First-principles data

When the reaction Al(acac)(CH3)* → Al(CH3)* + acac* on Ru(10-15) (acac: acetylacetonate) is calculated with r2SCAN+rVV10//rev-vdW-DF2 (remark: the same calculation in rev-vdW-DF2 missed its lab check; the saddle is mainly another motion than the bond's breaking), the activation barrier from the adsorbed reactant is 1.12 eV.
We ran r2SCAN+rVV10//rev-vdW-DF2 on MoF6(ads) → MoF5(ads) + F(ads) on the Mo(111) surface (remark: the same calculation in rev-vdW-DF2 missed its lab check; the saddle is mainly another motion than the bond's breaking; the top lies below the separated reactants or products) and found that its activation barrier from the adsorbed reactant is -0.19 eV and its energy of the transition state relative to the gas-phase reactant is -4.26 eV.